[CCSD(T)//PBE0-D3(BJ)] gas-phase reaction GaH2(OMe) → GaH3 + HCHO (remark: not checked against measurements; the saddle lies below the separated products): one-step activation enthalpy at 298 K = 146.3 kJ/mol
[ωB97M-V//ωB97X-D3(BJ)] the gas-phase reaction Hf(CH3)2Cp2 + SiH3OH → Hf(OSiH3)(CH3)2Cp + CpH, second reactant: a molecular model of a lone silanol, in its smallest model; surface modeled: silica (remark: not checked against measurements; part of the path wasn't followed, so the barrier may be higher): singlet TS enthalpy relative to isolated reactants (T = 298 K) = 68.1 kJ/mol